| Formula | Case | Theory | Remark | Mean cation–anion bond length in cation layer 1 (numbered from the positively polarized face) [Å] | Mean cation–anion bond length in cation layer 2 (numbered from the positively polarized face) [Å] | Mean cation–anion bond length in cation layer 3 (numbered from the positively polarized face) [Å] | Mean cation–anion bond length in cation layer 4 (numbered from the positively polarized face) [Å] | Mean cation–anion bond length in cation layer 5 (numbered from the positively polarized face) [Å] | Mean cation–anion bond length in cation layer 6 (numbered from the positively polarized face) [Å] |
|---|---|---|---|---|---|---|---|---|---|
| unsupported 6-cation-layer (001) slab cleaved from ferroelectric o-HfO2 (Pca21) | c as polar axis, both surfaces F-substituted, each with 1 × (2 F for one O) per 26 Å², P+ and P− faces as cut | r²SCAN+rVV10 | not checked against measurements; the film left that phase as it relaxed, and what it became depends on the search | 2.072 | 2.126 | 2.124 | 2.123 | 2.122 | 2.081 |